Simulation summary

D03-ordered triiron aluminide, neutral Al on the Fe site (next to 8 Fe), simulation box of 32 atoms / PBEsol+DMFT / maximum long-time d-shell magnetic moment in the paramagnetic phase: 2.317 μ_B / largest instantaneous d-shell magnetic moment: 2.608 μ_B
Heusler Fe$_2$MnSi, Cd substitutional on Si, 1-in-8 replacement / PBEsol+DMFT / maximum long-time d-shell magnetic moment in the paramagnetic phase: 2.712 μ_B / largest instantaneous d-shell magnetic moment: 3.049 μ_B
n = 2 Ruddlesden–Popper O$_7$Sr$_3$Ti$_2$, Hf substitutional on Sr (9-fold site), with 8.33% hafnium / PBEsol+DMFT / maximum long-time d-shell magnetic moment in the paramagnetic phase: 0.058 μ_B / largest instantaneous d-shell magnetic moment: 1.161 μ_B
HfTiAu2 (space group C2/m) / PBEsol+DMFT / maximum long-time d-shell magnetic moment in the paramagnetic phase: 0.921 μ_B / largest instantaneous d-shell magnetic moment: 1.825 μ_B / ratio of the quasiparticle effective mass to the band mass: 1.821